r2SCAN gives Cu self-diffusion along the coincidence interface of Cu(111) with Al-terminated α-Al2O3(0001) (13:4 surface unit cells, twist angle 13.9°, in-plane strain in Al$_2$O$_3$ of -4.2% and -4.2%) (remark: this method missed its lab check; an idealized interface; metastable, as the host can rebuild around the defect; the cell's two interfaces act on each other across the thin layer) an E$_m$^SIA along [$\bar{1}$01] for Cu of 0.57 eV and an E$_m$^SIA along [1$\bar{2}$1] for Cu of 0.57 eV.